Computed values

Task: estimate the r²SCAN result for VMn2Si [P4/mmm] (remark: doubtful).
Answer: near-Fermi-level density of states (DOS, window half-width ≈ 0.2 eV) 0.556 states/eV per atom, mean Fermi velocity ⟨vF⟩ 2.756 10⁵ m/s, DOS spin polarization near EF -94.56 % and largest atomic spin magnetic moment 0.899 Bohr magnetons

Q: What does GGA-PBEsol give for zinc silicon diphosphide (ZnSiP2) [Pna21, no. 33] (+1.5% strain along [100], no Poisson relaxation)?
A: The calculated direct band gap is 1.509 eV.
As measured, unstrained ZnSiP2 (chalcopyrite, I-42d) has a smallest direct gap of 2.98 eV (A transition, pseudodirect material).

Q: What does PBEsol+SOC give for Gd3Si2 [P4/mbm, no. 127]?
A: The magnetic moment is 4.41 μB per atom.

Q: What does SOGGA give for Nb4W2Si3Ge [Immm, no. 71] (remark: doubtful: it includes the strain energy of another functional's geometry)?
A: The E − E(Amm2 ordering) is -0.570 meV per atom.

Q: What does GGA-PBEsol give for LiLuNiSi [F-43m]?
A: The volume is 13.9 Å³/atom.

Task: estimate the HSEsol result for monoclinic cadmium metasilicate.
Answer: electron effective mass 0.38 mₑ

Q: What does GGA-PBEsol give for Sc2Cu2S5 [P42/m, no. 84]?
A: The near-Fermi-level density of states (DOS, window half-width ≈ 0.4 eV) is 0.317 states/eV per atom.

Task: estimate the r²SCAN result for Fe4Pt5Ni [P4/mmm, no. 123] (P = 3 GPa).
Answer: magnetic moment 1.54 μB per atom